Computed values

TiNb2 (P-3m1) by r2SCAN+rVV10 => incompressibility 146 GPa
In4Te2S (P2/m, No. 10) by r2SCAN+rVV10 => incompressibility 31 GPa